trigonal ScAl₂N₃ in P3m1, no. 156, neutral missing N atom (site 4 of 6), 48-site supercell; DFT (PBEsol) (remark: doubtful); net magnetic moment of the simulation cell (spin only): 0.125 μ_B; maximum local spin moment: 0.013 μ_B
monoclinic Pb₄SnSSe₄ in C2/m, no. 12, (010) face, 6.4 Å slab; HSE06 hybrid DFT (remark: doubtful: it includes the strain energy of another functional's geometry); γ_surf: 0.51 J/m^2